Computed values

TaH(CH<sub>3</sub>)<sub>3</sub>Cl* + H* → Ta(CH<sub>3</sub>)<sub>3</sub>Cl* + H<sub>2</sub>* on Al-terminated Al<sub>3</sub>Ta(110) was studied in RPBE//rev-vdW-DF2 (remark: the saddle is only one stage's, and another may be higher; DFT didn't follow the whole path), where its activation barrier with respect to the separately adsorbed reactants equals 0.82 eV.
Slip by 1/2[1-10] on (111) in SiC [F-43m] (in the shuffle set, under 3% tensile strain along the plane's normal, counting the work against that constant stress) was studied in LDA on r2SCAN geometries (remark: not checked against measurements), where its unstable stacking fault energy γ<sub>usf</sub> with in-plane relaxation also allowed equals 3380 mJ/m².
Within RPBE on r2SCAN+rVV10 geometries, lone yttrium adatom on suspended monolayer graphene with a single C vacancy whose 3 bordering atoms are all nitrogen substitutionals (remark: the same calculation in r2SCAN+rVV10 missed its lab check) is found to have a depth of the deepest binding site below the free-atom energy (positive if bound) of 5.34 eV and a ΔE<sub>min</sub> (ref. adatom on pristine sheet) of -4.39 eV.
Within RPBE//r2SCAN+rVV10, the reaction Mg(C5H5)2(g) → MgC5H5* + C5H5* (dissociative adsorption; MgC5H5 goes to the N atom and C5H5 to the Ga atom) at two bonded surface atoms (bare Ga and bare N) on adsorbate-free GaN(10-10) (cell cross-section 1.32 nm² parallel to the surface) (remark: not checked against measurements) is found to have a reaction energy for the lowest-energy site found, from separated reactants to product of 0.25 eV.
An In atom (bonded to 6 O; 3.69 Å from the defect) at interstitial H (charge +1; as a hydroxyl; nearest metals In at 2.7 Å, In at 2.8 Å, In at 2.8 Å, Ga at 3.0 Å and In at 3.2 Å) in a-In-Ga-O (cation ratio In:Ga = 3:1) was studied in LAK on r2SCAN geometries (remark: such values missed their lab check, which had only other elements; a learned potential made the glass; includes a lasting rearrangement of the glass), where its nuclear quadrupole interaction constant C_Q(¹¹⁵In) equals 145 MHz.
the asymmetric 35.4° grain boundary (1 -4 1)/(-11 -4 5) (Σ27) in bcc Mo was studied in RPBE (remark: not checked against measurements), where its grain-boundary energy γ<sub>GB</sub> equals 1.95 J/m2.
the gas-phase dissociation ZnEt2(PMe3)⁺ → ZnEt(PMe3)⁺ + C2H5 was studied in ωB97M-V//ωB97X-D3(BJ) (remark: not checked against measurements), where its energy of dissociation at 0 K equals 0.51 eV.
A Si-on-Zr substitution in monoclinic ZrO<sub>2</sub> (charge 0, C1 symmetry, local vibrational mode: the highest of 3, mainly a stretch of O-Si) was studied in DFT-r2SCAN (remark: its lab check passed, but had no case like this; the structure may be metastable in r2SCAN), where its harmonic vibrational wavenumber equals 904 1/cm, its harmonic wavenumber for ²⁸Si → ³⁰Si isotopic substitution at the Si atom of the defect equals 895 1/cm and its ω<sub>harm</sub> (¹⁶O→¹⁸O, one O at 1.64 Å from defect Si) equals 878 1/cm.